{"formula": "clean ruthenium (0001) surface", "case": "ordered monolayer of the sulfonic acid C8H18O3S (R-SO3H → RSO3* + ½ H2, R = octyl), surface density 3.97 molecules per nm², 1 in each cell", "xc": "optB88-vdW on rev-vdW-DF2 geometries", "remark": "not checked against measurements; noisy by about 0.05 eV", "work function of the uncoated surface [eV]": 5.32}
{"formula": "a single Mn adatom on bare β-Mo2N(001)", "xc": "rev-vdW-DF2", "remark": "the same calculation in r2SCAN+rVV10 missed its lab check on metal adatoms", "adsorption energy from the free atom (negative if bound) [eV]": -2.925}